Fe2C3O9 (R3)
functional: r2SCAN+U
G-modulus: 29.3 GPa
elastic modulus: 75.2 GPa
Poisson's ratio: 0.28
ρ_calc: 2.91 g/cm3
bulk modulus (K): 58.1 GPa
universal anisotropy index A^U: 0.40

LiP4N7 (Pmn21)
functional: r²SCAN
energy offset between the first and second valence bands: 0.00 eV

Bi4Mg3Ba2 (Cmce)
functional: r2SCAN+rVV10
density of states at the Fermi level with spin-orbit coupling: 0.27 per eV per atom

USr2Cs3Se6 (C2/m)
functional: r2SCAN+rVV10
energy above the convex hull: 0.0 meV per atom
E_coh per atom: 4.19 eV/atom
ρ_calc: 5.12 g/cm3
formation energy with SOC: -1.833 eV/atom

Sb2Se3 (P21/m)
functional: r2SCAN+rVV10
5s orbital population per Sb atom (occupied states): 1.9
normalized first moment of the occupied Sb 5s projected density of states about the VBM: -8.81 eV
5p orbital population per Sb atom (occupied states): 2.5
4p orbital population per Se atom (occupied states): 4.4
normalized first moment of the occupied Se 4p projected density of states about the VBM: -2.91 eV

Cr3GaS5 (P1)
functional: r²SCAN
effective electron mass at 24° to the [1−10] direction: 3.3 m0
effective electron mass at 28° to the [110] direction: 4.8 m0
electron effective mass at 5° from c*: 7.2 m0

ZrY5As6 (C2/m)
functional: r²SCAN
shortest Zr–As bond length: 2.80 Å
shortest Y–As bond length: 2.87 Å

C14H18N2O (P-1)
functional: r2SCAN+rVV10
C24: 1.8 GPa
C25: -1.7 GPa
C26: -4.2 GPa
C34: 2.6 GPa
C35: 2.6 GPa
C36: 0.4 GPa

Sr4Ge5Si2 (P2/m)
functional: r²SCAN
reflection dip wavelength λ_dip: 400 nm
minimum reflectance of the dip: 42 %

SrGeO3 (P-1)
functional: r²SCAN
K/μ: 2.71
longitudinal acoustic velocity: 4.85 km s⁻¹
v_t: 2.41 km s⁻¹
average acoustic velocity: 2.71 km s⁻¹
Debye temp.: 326 K
κ_ph,min: 0.88 W/(m·K)

K4In3RuO8 (R-3m)
functional: r²SCAN
shortest Ru–O bond length: 2.13 Å
shortest In–O bond length: 2.21 Å
shortest K–O bond length: 2.67 Å

C8H6O4 (P21/c)
functional: r2SCAN+rVV10 shifted to the HSE06 gap
optical absorption edge at 1 μm⁻¹ (direct transitions only): 3.81 eV
calculated onset–gap separation (E_onset − E_gap): 0.17 eV
optical absorption edge at 10 μm⁻¹ (direct transitions only): 3.95 eV
α at 589 nm (direct transitions only): 0.00 per μm
photovoltaic efficiency limit of a 0.5 μm film from direct optical transitions: 0.2 %

AlPdLi2 (F-43m)
functional: r²SCAN
average Bader volume of Li: 3.4 Å^3
average Bader volume of Pd: 34.3 Å^3
average Bader volume of Al: 14.8 Å^3

SrAg10In2 (Fmmm)
functional: r²SCAN
calculated E_g: 0.00 eV

Sr2GdOsO6 (P21/c)
functional: r²SCAN
electron effective mass: 0.84 m0

Ag3PuI2F6 (C2/m)
functional: r²SCAN
total magnetic moment per atom: 0.00 μ_B/atom